Calculated properties

rSCAN run on α-RbC₂N₃ (010) surface, film thickness 9.8 Å (remark: doubtful: it includes the strain energy of another functional's geometry) finished: surface energy = 0.12 J/m²
DFT (PBEsol) run on hexagonal tungsten trioxide (112̄0) surface (P6/mmm), film thickness 8.6 Å finished: surface energy = 1.28 J/m²
PET-OMAD-S (machine-learned potential) run on rubidium trisulfide (100) surface (Cmc2₁), film thickness 15.1 Å finished: surface energy = 0.21 J/m²
PET-MAD-S 1.6 (machine-learned potential) run on Zr2Rh (I4/mcm), (101) surface, 8.4 Å film finished: surface energy = 1.87 J/m²